Computed values

DFT (PBE) run on PbF2 (P-62m) finished: calculated minimum direct band gap = 3.28 eV [measured: PbF2 (cubic, Fm-3m): band gap 5.0 eV]